LiMnRuO6 in C2, monoclinic
functional: r2SCAN meta-GGA
effective mass of holes in the b direction: 3.0 m0
effective hole mass along a direction tilted 19° from the c axis: 4.3 m0
hole effective mass at 19° from the a* axis: 8.6 m0

Ag3(PO4)2 in P21/c
functional: r2SCAN meta-GGA
effective mass of holes in the b direction: 2.5 m0
hole effective mass at 18° from the a* axis: 3.7 m0
effective hole mass along a direction tilted 18° from the c axis: 7.5 m0